According to DFT (r2SCAN), tetragonal ScZrAl [No. 129] has a spectral extent of optical hyperbolicity of 0.00 eV and an average interband ε₂ between 800 and 2500 nm of 41.
At the r²SCAN+rVV10 level, monoclinic C<sub>17</sub>H<sub>17</sub>NO<sub>4</sub>Zn [No. 5] shows a Zn quadrupolar coupling constant C<sub>Q</sub> (absolute value) of 12.5 MHz and a highest nuclear quadrupole resonance frequency of zinc of 3.58 MHz.
According to hybrid DFT (HSE06), tetragonal Cs<sub>2</sub>MgCdP<sub>2</sub> [No. 115] has a theoretical smallest valence-to-conduction band separation at the same k-point of 1.58 eV and a theoretical E<sub>g</sub>^SOC of 1.50 eV.
At the DFT (r2SCAN) level, orthorhombic VAsTe [No. 71] shows a DOS at the Fermi level of 0.31 per eV per atom.
According to hybrid DFT (HSE06), monoclinic LiIr(SO<sub>4</sub>)<sub>2</sub> [No. 12] has a theoretical smallest valence-to-conduction band separation at the same k-point of 3.65 eV, a theoretical E<sub>g</sub>^SOC of 3.62 eV and a theoretical SOC-corrected minimum direct gap of 3.63 eV.
According to r²SCAN+rVV10, monoclinic CsK<sub>2</sub>BiCl<sub>6</sub> [No. 15] has an electron effective mass m<sub>n</sub>* (density of states) of 2.7 m_0, an effective density of states at the conduction band edge at 300 K of 1.1e+20 per cm³, a CB1–CB2 separation of 0.00 eV, a m<sub>h</sub>* of 8.0 m_0, an effective hole mass for density of states calculations of 8.2 m_0 and an effective density of states at the valence band edge at 300 K of 5.9e+20 per cm³.
At the r²SCAN shifted to the HSE06 gap level, Eu2ClF3 [P-4m2] shows a long-wavelength limit of the optical refractive index n<sub>∞</sub> of 1.70, a high-frequency dielectric constant of 2.88, a n at 589 nm of 1.74, a static electronic birefringence of 0.017, a birefringence Δn at 589 nm of 0.019 and an Abbe no. of 17.
At the r²SCAN+rVV10 level, trigonal Cs<sub>3</sub>Ag<sub>2</sub>PbCl<sub>9</sub> [No. 164] shows a per-atom electron population of the occupied Pb(6p) states of 1.5, a per-atom electron population of the occupied Cl(3p) states of 5.6 and an E<sub>F</sub>-referenced center of mass of the occupied Cl 3p partial DOS of -2.49 eV.